Al4In7GaN12 (space group P3m1), neutral Al vacancy (site 1 of 2), 24-atom cell, from the pure elements by r2SCAN meta-GGA → defect formation energy 8.0 eV
SrSnO<sub>2</sub> (010) (space group P2<sub>1</sub>/m, No. 11), 8.9 Å thin film by DFT (PBEsol) → mean distance to the nearest neighbour 2.138 Å, distance between the film's outermost nuclei 6.652 Å, shortest distance between two atoms 2.017 Å